Computed values

Within r2SCAN+U, Mn<sub>2</sub>Sc<sub>2</sub>O<sub>7</sub> (space group Fd-3m, cubic) is found to have an absolute value of eQV_zz/h at the scandium nucleus of 26.0 MHz and a highest Sc NQR frequency of 5.58 MHz. PrPdSn (space group Pnma, orthorhombic) was studied in r2SCAN, where its volume-normalized absorption cross section of a small nanosphere in water (400–700 nm) equals 17 μm²/μm³ and its volume-normalized absorption cross section of a small nanosphere in water (700–1350 nm) equals 7.6 μm²/μm³.